Simulation summary

crystal	symmetry	functional	theoretical difference between the minimum direct gap and the fundamental band gap of the freestanding monolayer [eV]	ionisation energy of a free-standing layer [eV]	vacuum level difference across the freestanding monolayer [eV]	theoretical bandgap difference ΔE_g (isolated layer minus bulk crystal) [eV]	areal magnetization of an isolated monolayer [μB per nm²]
ZrOTe	P4/nmm, no. 129	r²SCAN+rVV10	0.28	5.50	0.00	0.14	0
InSbSe	P2₁/m, no. 11	r²SCAN+rVV10	0.17	5.69	0.00	1.23	0
SnSe₂	R3̄m, no. 166	r²SCAN+rVV10	0.35	6.33	0.00	0.55	0